Calculated properties

crystal  case  theory  remark  ΔE$_B$(O 1s, initial state) with respect to the pristine-film O average [eV]  initial-state O 1s core-level binding energy shift relative to the same atom in the defect-free structure [eV]
amorphous phase of InGaZnO$_4$ (270 K/ps quench)  O atom (neighbours Ga at 1.78 Å (which has 4 O), Zn at 1.89 Å (4 O), Zn at 1.96 Å (6 O); 3.32 Å from the defect) at an O vacancy (charge +2; the missing O was bonded to 1 Ga and 2 Zn; nearest metals Ga at 2.0 Å, Ga at 3.0 Å, Zn at 3.0 Å, Zn at 3.0 Å and Ga at 3.1 Å)  r2SCAN meta-GGA  not checked against measurements; a learned potential made the glass; includes a lasting rearrangement of the glass; without the cell's charged background, about 0.2 eV higher per unit of positive charge; with the core hole its sign may differ  0.27  0.45